Computed values

Ag1 Hg1 I5 Zn1 (P1, triclinic) by r²SCAN -> formation enthalpy -0.59 eV/atom